Task: estimate the transition-state theory on HSE06-D3(BJ)//r2SCAN+rVV10 result for Si2H6 adsorbed on Si(110), with one H on each top Si atom (1.25 nm² cell, gas at 10 Pa) (remark: not checked against measurements).
Answer: log10(θ) at adsorption-desorption equilibrium for the intact molecule, 250 °C, reactions ignored -8.1

Task: estimate the transition-state theory on rev-vdW-DF2//r2SCAN+rVV10 result for H2 adsorbed on θ-TaN(0001), with a full layer of NH in the places of the next N (0.89 nm² cell, gas at 10 Pa) (remark: not checked against measurements; its electronic state is in doubt).
Answer: log10(θ) at adsorption-desorption equilibrium for the intact molecule, 250 °C, reactions ignored -7.9

Task: estimate the transition-state theory on r2SCAN+rVV10 result for bis(ethylcyclopentadienyl)ruthenium adsorbed on a full inhibitor layer of hexamethyldisilazane (bound by SiMe3(NHSiMe3) → Si2C6H18N* + ½ H2; 1.9 per nm²) on bare Ru(0001) (1.57 nm² cell, gas at 10 Pa) (remark: not checked against measurements; with estimated vibrations).
Answer: log10(θ) at adsorption-desorption equilibrium for the intact molecule, 250 °C, reactions ignored -8.3

Q: What does transition-state theory on r2SCAN+rVV10 give for MoCl5 adsorbed on a full inhibitor layer of butanethiol (bound by BuSH + OH* → C4H9S* + H2O; 4.1 per nm²), less one molecule per cell, on amorphous MoO₃ with 4.1 OH/nm² (model of the native oxide on Mo) (1.46 nm² cell, gas at 10 Pa) (remark: not checked against measurements; one patch of a glass that a learned potential made; with estimated vibrations)?
A: The log10(θ) at adsorption-desorption equilibrium for the intact molecule, 400 °C, reactions ignored is -7.8.

Task: estimate the transition-state theory on HSE06-D3(BJ)//r2SCAN+rVV10 result for H2O adsorbed on a full inhibitor layer of benzenethiol (bound by PhSH + NH2* → C6H5S* + NH3; 3.4 per nm²) on amorphous Si₃N₄ with 4.3 NH₂ and 4.3 NH per 100 Å² of surface (1.16 nm² cell, gas at 10 Pa) (remark: r2SCAN+rVV10 missed its lab check on layers' densities and losses; one patch of a glass that a learned potential made; the slab has a lower form).
Answer: log10(θ) at adsorption-desorption equilibrium for the intact molecule, 250 °C, reactions ignored -9.5

Task: estimate the transition-state theory on rev-vdW-DF2//r2SCAN+rVV10 result for MoO2Cl2 adsorbed on clean TiN(100) (1.16 nm² cell, gas at 10 Pa) (remark: not checked against measurements).
Answer: log10(θ) at adsorption-desorption equilibrium for the intact molecule, 250 °C, reactions ignored 0.0

Q: What does transition-state theory on HSE06-D3(BJ)//r2SCAN+rVV10 give for tetrakis(dimethylamido)zirconium adsorbed on a full inhibitor layer of bis(dimethylamino)dimethylsilane (bound by SiMe2(NMe2)2 + H* → SiC4H12N* + C2H7N; 2.1 per nm²), less one molecule per cell, on amorphous SiO₂ film surface with an areal OH density of 4.1/nm² (1.45 nm² cell, gas at 10 Pa) (remark: not checked against measurements; one patch of a glass that a learned potential made; the reference layer relaxed to a lower form; the slab has a lower form; with estimated vibrations)?
A: The log10(θ) at adsorption-desorption equilibrium for the intact molecule, 250 °C, reactions ignored is -7.0.

Q: What does transition-state theory on HSE06-D3(BJ)//r2SCAN+rVV10 give for HfCl4 adsorbed on a full inhibitor layer of butanethiol (bound by BuSH + OH* → C4H9S* + H2O; 5.6 per nm²) on native copper oxide modeled as Cu₂O(100) with 5.6 bridging OH nm⁻² (1.43 nm² cell, gas at 10 Pa) (remark: not checked against measurements; with estimated vibrations)?
A: The log10(θ) at adsorption-desorption equilibrium for the intact molecule, 250 °C, reactions ignored is -9.7.

Task: estimate the transition-state theory on r2SCAN+rVV10 result for H2 adsorbed on amorphous Al2O3 with 7.2 OH per nm², carrying the product of O-H* + RuO4 → O-RuO3(OH)* (1.11 nm² cell, gas at 10 Pa) (remark: not checked against measurements; one patch of a glass that a learned potential made; the slab has a lower form).
Answer: log10(θ) at adsorption-desorption equilibrium for the intact molecule, 250 °C, reactions ignored -7.7

Q: What does transition-state theory on r2SCAN+rVV10 give for tricarbonyl(trimethylenemethane)ruthenium adsorbed on W native oxide, modeled as a-WO₃ with 4.1 OH/nm² (1.46 nm² cell, gas at 10 Pa) (remark: not checked against measurements; one patch of a glass that a learned potential made)?
A: The log10(θ) at adsorption-desorption equilibrium for the intact molecule, 250 °C, reactions ignored is -7.1.

Q: What does transition-state theory on r2SCAN+rVV10 give for ZrCl4 adsorbed on amorphous HfO₂ film surface with an areal OH density of 6.7/nm² (1.19 nm² cell, gas at 10 Pa) (remark: not checked against measurements; includes a surface proton's move; one patch of a glass that a learned potential made)?
A: The log10(θ) at adsorption-desorption equilibrium for the intact molecule, 250 °C, reactions ignored is 0.0.

Q: What does transition-state theory on rev-vdW-DF2//r2SCAN+rVV10 give for (dimethylamino)trimethylsilane adsorbed on bare CoSi2(111), ending in a Si-Co-Si trilayer (1.10 nm² cell, gas at 10 Pa) (remark: not checked against measurements)?
A: The log10(θ) at adsorption-desorption equilibrium for the intact molecule, 250 °C, reactions ignored is -7.2.

Task: estimate the transition-state theory on rev-vdW-DF2//r2SCAN+rVV10 result for (cyclopentadienyl)tris(dimethylamido)hafnium adsorbed on a-Si₂N₂O with mixed termination (1.7 NH₂ + 3.4 OH + 3.4 NH per nm²) (1.18 nm² cell, gas at 10 Pa) (remark: not checked against measurements; one patch of a glass that a learned potential made; the slab has a lower form).
Answer: log10(θ) at adsorption-desorption equilibrium for the intact molecule, 250 °C, reactions ignored -7.9

Q: What does transition-state theory on rev-vdW-DF2//r2SCAN+rVV10 give for tetrakis(ethylmethylamido)hafnium adsorbed on a full inhibitor layer of acetylacetone (enol) (bound by Hacac → C5H7O2* + ½ H2; 2.7 per nm²) on clean (110) surface of tungsten (1.48 nm² cell, gas at 10 Pa) (remark: not checked against measurements; with estimated vibrations)?
A: The log10(θ) at adsorption-desorption equilibrium for the intact molecule, 250 °C, reactions ignored is -10.3.

Q: What does transition-state theory on rev-vdW-DF2//r2SCAN+rVV10 give for bis(ethylcyclopentadienyl)ruthenium adsorbed on a full inhibitor layer of (dimethylamino)trimethylsilane (bound by SiMe3(NMe2) → SiC5H14N* + ½ H2; 2.0 per nm²) on clean (110) surface of molybdenum (1.54 nm² cell, gas at 10 Pa) (remark: not checked against measurements; the adsorbed precursor has a lower state, perhaps behind a barrier; with estimated vibrations)?
A: The log10(θ) at adsorption-desorption equilibrium for the intact molecule, 250 °C, reactions ignored is -8.8.

Q: What does transition-state theory on optB88-vdW//r2SCAN+rVV10 give for MoO2Cl2 adsorbed on hydroxyl-covered wurtzite ZnO(0001) (bridging OH coverage 5.6 nm⁻²) (1.08 nm² cell, gas at 10 Pa) (remark: not checked against measurements; includes a rearrangement of the surface; the polar slab has an unscreened field)?
A: The log10(θ) at adsorption-desorption equilibrium for the intact molecule, 250 °C, reactions ignored is 0.0.

Q: What does transition-state theory on optB88-vdW//r2SCAN+rVV10 give for bis(ethylcyclopentadienyl)ruthenium adsorbed on a full inhibitor layer of bis(dimethylamino)dimethylsilane (bound by SiMe2(NMe2)2 + H* → SiC4H12N* + C2H7N; 3.1 per nm²) on amorphous Ta₂O₅ film surface with an areal OH density of 4.7/nm² (1.27 nm² cell, gas at 10 Pa) (remark: not checked against measurements; one patch of a glass that a learned potential made; the slab has a lower form; with estimated vibrations)?
A: The log10(θ) at adsorption-desorption equilibrium for the intact molecule, 250 °C, reactions ignored is -7.4.

Q: What does transition-state theory on ωB97M-V//r2SCAN+rVV10 give for H2 adsorbed on a full inhibitor layer of acetic acid (bound by AcOH + OH* → C2H3O2* + H2O; 4.5 per nm²) on hydroxylated m-ZrO₂(1̄11) with 4.5 bridging OH/nm² (1.33 nm² cell, gas at 10 Pa) (remark: r2SCAN+rVV10 missed its lab check on layers' densities and losses)?
A: The log10(θ) at adsorption-desorption equilibrium for the intact molecule, 250 °C, reactions ignored is -7.3.

Q: What does transition-state theory on rev-vdW-DF2//r2SCAN+rVV10 give for aniline adsorbed on GaN(0001) slab in which three of every four top gallium atoms carry OH and the fourth carries H₂O (1.05 nm² cell, gas at 10 Pa) (remark: not checked against measurements; the polar slab has an unscreened field; the slab has a lower form)?
A: The log10(θ) at adsorption-desorption equilibrium for the intact molecule, 250 °C, reactions ignored is -7.6.

Q: What does transition-state theory on ωB97M-V//r2SCAN+rVV10 give for tricarbonyl(trimethylenemethane)ruthenium adsorbed on a full inhibitor layer of pyridine (bound by pyridine + H* → C5H6N*; 1.4 per nm²) on amorphous TiO₂ film surface with an areal OH density of 4.1/nm² (1.46 nm² cell, gas at 10 Pa) (remark: not checked against measurements; one patch of a glass that a learned potential made; the reference layer relaxed to a lower form; with estimated vibrations)?
A: The log10(θ) at adsorption-desorption equilibrium for the intact molecule, 250 °C, reactions ignored is -6.9.